PBEsol run on polar orthorhombic (Pca21) Hf0.5Zr0.5O2 with Sr on 3.12% of the cation sites and compensating vacancies on 1.56% of the O sites, (111) film at +3% biaxial strain, one quasi-random Zr16Hf15SrO63 cell, single domain, axis 1 the long one and 3 along the polarization as counted from fluorite (remark: not checked against measurements; functionals disagree widely) finished: piezoelectric constant e33 = -1.48 C/m²
HSE06 on r2SCAN geometries run on am-In2O3, H atom (of a hydroxyl; nearest O at 0.993 and 1.74 Å; its O has In at 2.27 Å (which has 4 O), In at 2.32 Å (5 O), In at 2.34 Å (5 O)) at interstitial H (charge -1; as a hydroxyl; nearest metals In at 2.6 Å, In at 2.7 Å, In at 2.8 Å, In at 2.8 Å and In at 3.1 Å) (remark: such values missed their lab check, which had only other elements; a learned potential made the glass; it may ionize in a larger cell; metals trap two of the electrons, and in HSE06 such forms are almost never as stable as charge +1; includes a lasting rearrangement of the glass) finished: quadrupole coupling C_Q of ²H = 0.213 MHz, field-gradient asymmetry η = 0.04
r2SCAN + a Boltzmann-Landauer line model run on polycrystalline fcc Ir metallization line with a 0.5 nm insulating liner, trench depth = 2 × width, 295 K, diffuse wall scattering, grains as long as the line is wide (remark: not checked against measurements; some of the line model's inputs missed their lab checks; the functionals differ widely on the bulk resistivity) finished: resistance per length (8 nm wide trench) = 1570 Ω/μm, resistance per length (10 nm wide trench) = 815 Ω/μm, resistance per length (15 nm wide trench) = 262 Ω/μm, resistance per length (20 nm wide trench) = 122 Ω/μm, resistance per length (50 nm wide trench) = 13.1 Ω/μm
PBEsol run on hydroxyl-terminated α-Al2O3(0001) (15.3 μ-OH/nm²), band of the O-H stretch of hydrogen-bonded OH bonded to two Al (the higher in wavenumber of 2 such; one mode per cell) at the reacting site after the step O-H* + Hf(OMe)4 → O-Hf(OMe)3* + MeOH, cell area 1.4 nm² (remark: the product may have lower forms) finished: mean length of the stretching bonds = 0.997 Å
RPBE//rev-vdW-DF2 run on the reaction CH3C(N)CHO* + O* → CH3C(N)CO* + OH* on Cu(111) (remark: not checked against measurements) finished: reaction energy (each species adsorbed separately) = 0.13 eV
B2GP-PLYP-D3(BJ)//ωB97X-D3(BJ) run on the gas-phase dissociative electron attachment e⁻ + C2H3F → CHF=CH + H⁻, parent molecule: fluoroethylene (remark: not checked against measurements) finished: thermochemical threshold energy at 0 K = 4.34 eV
PBEsol run on titanium trialuminide (Al3Ti) in I4/mmm, randomly placed Ti atoms on Al sites, DO22 structure, 12.0 defects/100 lattice sites = 16% of Al positions finished: density = 3.64 g/cm³, volume change from the perfect crystal with as many sites (uncertain by 0.5 points or more) = 1.6 %
r2SCAN run on diamond-cubic germanium in Fd-3m, P-H pair (P_Ge–H_i), 0 charge state, lattice parameters fixed at experimental values finished: Bader charge of Ge (one atom 6.2 Å from the defect's centre) = -0.01 e
r2SCAN run on H interstitial in amorphous In-Ga-Zn-O (In:Ga:Zn = 3:1:1), q = -1, H–In = 1.86 and 1.93 Å, nearest O at 2.51 Å from H (remark: a learned potential made the glass; this method's wavenumbers just missed their lab check) finished: highest harmonic wavenumber of H = 1442 cm-1, Bader charge of H = -0.43 e
ωB97M-V/SMD//B3LYP-D4 run on cleavage of the B–N bond by HF in water for the B(OH)2-NHSiH3 cluster model of SiBN, 3 additional explicit H₂O, etchant at 1 mol L⁻¹, associative reaction path (remark: this method missed its lab check; the change with temperature is unreliable) finished: Gibbs energy barrier at 80 °C (largest rise from the reactants or any minimum reached first) = 81.4 kJ/mol, log10 of the Eyring rate per bond in s⁻¹ (80 °C, 1 mol/L of etchant) = 0.8
transition-state theory on HSE06-D3(BJ)//r2SCAN+rVV10 run on amorphous HfO2 with 6.7 OH per nm², reaction PH2(tBu) → PH(tBu)* + H* (PH2(tBu) = (tert-butyl)phosphine), 1.19 nm² cell, gas at 10 Pa (remark: r2SCAN+rVV10 missed its lab check on sticking probabilities; from a constrained structure, not a true saddle; one patch of a glass that a learned potential made; with estimated vibrations) finished: log10 of the rate constant of the reaction from the adsorbed state in s⁻¹ (250 °C) = -6.4
rev-vdW-DF2 run on MoO(acac)* dissociation to Mo(acac)* + O* on the (321) surface of molybdenum, acac: acetylacetonate (remark: the barrier may be far too high, as the path may not begin at the reactant's lowest pose) finished: Mo-O distance in the transition state (breaking bond) = 2.63 Å, magnitude of the transition state's imaginary frequency (rigid slab) = 145 cm-1, net Bader charge on the adsorbate in the transition state = -2.07 e, zero-point correction to the forward barrier = -0.06 eV
r2SCAN+rVV10 run on α-cristobalite SiO2(101) with 4.9 Si-H per nm², etch step (*O)3SiH + H2O(g) → (*O)3Si(OH) + H2(g) (H2O replacing H), 1.63 nm² surface cell finished: highest occupied level of the slab (before the step, relative to vacuum) = -8.13 eV, lowest unoccupied level of the slab (before the step, relative to vacuum) = -0.74 eV, change in the cell's outward dipole (at the transition state, from the surface before the step) = 0.14 e Å
HSE06 run on interstitial O in amorphous In-Ga-Zn oxide (In:Ga:Zn = 3:1:2), at a site where it rests at charge 0 as a peroxide ion, with O bonded to Zn at 2.02 Å, and O bonded to Zn at 1.93 Å, Ga at 1.98 Å, In at 2.39 Å (remark: a learned potential made the glass; not checked against measurements, and a related check on crystals missed; the RPA puts such levels lower in energy; one site in one model) finished: transition level below conduction band (0/-2) = 0.82 eV
r2SCAN-D4//ωB97X-D3(BJ) run on gas-phase dissociative electron attachment e⁻ + MoO2Cl2(NHMe2) → MoOCl2(NHMe2)⁻ + O (remark: not checked against measurements) finished: thermochemical threshold energy at 0 K = 5.12 eV
r2SCAN with semicore states run on indium zinc oxide (amorphous, 1 In per 5 Zn), Zn atom (bonded to 4 O at 1.91 to 2.01 Å) (the lower in coupling of 2 such), defect-free quenched configuration #2 (remark: such values missed their lab check; a learned potential made the glass) finished: quadrupole coupling C_Q of ⁶⁷Zn = -20.5 MHz
DD-r2SCAN run on wurtzite GaN in P63mc, Au on Ga's site, net spin 1 μB at charge -1 and 0 μB at charge -2 (remark: such values missed their lab check) finished: vertical emission energy if radiative (electron capture at charge -1) = 0.72 eV, vertical photoionization energy (electron release from charge -2) = 1.73 eV, vertical emission energy if radiative (hole capture at charge -2) = 1.96 eV, vertical photoionization energy (hole release from charge -1) = 2.97 eV
r2SCAN+rVV10//rev-vdW-DF2 run on the reaction CH3C* → CH2C* + H* on Ru(10-15) (remark: the same calculation in rev-vdW-DF2 missed its lab check) finished: activation barrier from the adsorbed reactant = 0.45 eV
PBEsol + Boltzmann transport with a constant mean free path run on AlPt2Mg3 in Fd-3m, at the r2SCAN equilibrium geometry (remark: not checked against measurements) finished: transverse orbital magnetoresistance Δρ/ρ (averaged over three axes, with field times mean free path at 100 T nm) = 5.0 %, transverse orbital magnetoresistance Δρ/ρ (averaged over three axes, with field times mean free path at 1000 T nm) = 83 %, longitudinal orbital magnetoresistance Δρ/ρ (averaged over three axes, with field times mean free path at 100 T nm) = 2.1 %, longitudinal orbital magnetoresistance Δρ/ρ (averaged over three axes, with field times mean free path at 1000 T nm) = 22 %
PBE0-D3(BJ) run on gas-phase reaction HiPr-amd → CH3CH(CH3)NHC(CH3)NH + CH3CHCH2, HiPr-amd: N,N'-diisopropylacetamidine (remark: the same calculation in ωB97M-V missed its lab check on main-group barriers) finished: activation enthalpy at 298 K (one step) = 256.1 kJ/mol, activation entropy at 298 K and 1 bar (one step) = -6 J/(mol K)
ωB97M-V//ωB97X-D3(BJ) run on gas-phase ion-pair formation e⁻ + Nb(NMe2) → Nb⁺ + NMe2⁻ + e⁻ (remark: not checked against measurements; unsure, as CCSD(T) disagrees; an atom's spin-orbit lowering may be too small) finished: thermochemical threshold energy at 0 K = 9.47 eV
ωB97M-V//ωB97X-D3(BJ) run on gas-phase dissociative ionization e⁻ + InF3(SMe2) → InF3 + Me2S⁺ + 2 e⁻ (remark: not checked against measurements) finished: thermochemical threshold energy at 0 K = 9.87 eV
HSE06-D3(BJ)//r2SCAN+rVV10 run on mono-F-terminated Si(100)-(2×1) (one F bonded to each dimer atom), etch step F2(g) → F (on a further Si and a further Si) + F (on a further Si), with the surface's Si-Si parted (the first reaction of F2 near the Si-Si back bond of (*Si)SiF3; once the site has reacted with 2 F2; Ge in place of one of the site's Si neighbours), 1.18 nm² surface cell (remark: r2SCAN+rVV10 missed its lab check on barriers; another bond may react more easily; the saddle may be that of another motion) finished: activation barrier (from the adsorbed state) = 0.09 eV, transition-state energy (relative to the separated reactants) = 0.04 eV, overall barrier (largest rise from any state to a later one) = 0.09 eV
ωB97M-V/SMD//B3LYP-D4 run on aqueous cleavage of the Si-O bond of Si(OPO(OH)2)(OSiH3)2-OSiH3 (a cluster model of SiO2) by H3PO4, 3 additional explicit H₂O, etchant at 1 mol L⁻¹, associative reaction path (remark: this method missed its lab check; in ωB97M-V/SMD it lies below a neighboring minimum, so is no barrier from that side) finished: Gibbs energy of the first transition state relative to the separated reactants (Si-O forms and H transfer, 25 °C) = 18.0 kJ/mol, Gibbs energy of the second transition state relative to the separated reactants (H transfer, 25 °C) = 34.1 kJ/mol
ωB97M-V/C-PCM//B3LYP-D4 run on NH3-assisted Si-Ge hydrolysis step in aqueous etching of SiGe (modeled by the Si(GeH3)(OH)2-GeH3 cluster), 3 additional explicit H₂O, etchant at 1 mol L⁻¹, associative reaction path (remark: this method missed its lab check; in ωB97M-V/SMD it lies below a neighboring minimum, so is no barrier from that side) finished: Gibbs energy of the first transition state relative to the separated reactants (Si-O forms, 25 °C) = 59.2 kJ/mol, Gibbs energy of the second transition state relative to the separated reactants (Si-Ge breaks and H transfer, 25 °C) = 47.6 kJ/mol
PBE0-D3(BJ)//ωB97X-D3(BJ) run on gas-phase DEA reaction SeOF4 + e⁻ → SeOF3⁻ + F (remark: not checked against measurements) finished: thermochemical threshold energy at 0 K = -2.07 eV
PBEsol ΔSCF on r2SCAN+rVV10 geometries run on hydrogen-passivated Si0.5Ge0.5(100)-2×1 surface (one H on each dimer atom), C atom (in C5H9O2; bonded to H and 2 C) of reacted acetylacetone (enol) (turned into C5H9O2 (with H from the slab, on Si)), at a coverage of 0.82/nm² (remark: not checked against measurements; one random arrangement of the alloy; other products may be lower) finished: core-level C 1s binding-energy shift (relative to C bonded to H and 2 C in gaseous Hacac) = -1.83 eV
HSE06 + Boltzmann transport with a constant mean free path run on Rh7Sc4Ge6 in Im-3m, at the r2SCAN equilibrium geometry (remark: not checked against measurements) finished: transverse orbital magnetoresistance Δρ/ρ (averaged over three axes, with field times mean free path at 100 T nm) = 2.1 %, transverse orbital magnetoresistance Δρ/ρ (averaged over three axes, with field times mean free path at 1000 T nm) = 46 %, longitudinal orbital magnetoresistance Δρ/ρ (averaged over three axes, with field times mean free path at 100 T nm) = 1.2 %, longitudinal orbital magnetoresistance Δρ/ρ (averaged over three axes, with field times mean free path at 1000 T nm) = 19 %
LDA run on oxygen-deficient Mg-doped rutile TiO2 (1 Ti-site Mg and 1 O vacancy in 8 f.u.), film orientation: (001), biaxial strain: -2%, space group: Cm, configuration: lowest in energy found, axes: ideal rutile with a ≤ b, conditions: single domain, 0 K, fixed strain (remark: the same calculation in r2SCAN+rVV10 missed its lab check; the cell is polar, so this may be a frozen ferroelectric's response; undoped rutile TiO2 comes out much too soft) finished: mean static permittivity = 65.7, static permittivity normal to the film = 74.7, static permittivity along a = 61.3, static permittivity along b = 61.3, static permittivity along c = 74.7
LC-ωPBE-D3(BJ)/SMD//B3LYP-D4 run on process HF + Si(OH)(SiH3)3 → SiF(SiH3)3 + H2O in the aqueous phase, 1 molar in pure water, molecules treated as undissociated, explicit solvent omitted (remark: checked against only a few measurements; the continuum hydrates HF too weakly) finished: Gibbs energy of reaction at 25 °C = -29.7 kJ/mol
r2SCAN+rVV10 run on amorphous SiBCN containing 8 atomic percent hydrogen (modeled as Si28B24N54C8H10), one He atom, most favorable site in one cell, center to nearest glass atom 2.6 Å before insertion, shortest contact after insertion 2.60 Å for He–H (remark: not checked against measurements; the glass is a bond-switching model) finished: solution energy (from the free gas, negative if bound) = -0.05 eV, zero-point correction to the solution energy = 0.02 eV
r2SCAN+rVV10 run on Si4O5N2 in non-crystalline form, reaction Si-O + HF → Si-F + H-O of one molecule with one Si-O bond, one 1.64 Å bond screened for a low transition-state energy, first shell of attacked Si: 3 O and 1 N, of leaving O: 2 Si at 94° from the bond, molecule at the site but not yet reacted (remark: a learned potential made the glass) finished: Bader charge of the attacked Si = 3.21 e, Bader charge of the leaving O = -1.61 e, Bader charge of the molecule's F = -0.80 e, Bader charge of the transferred H = 0.76 e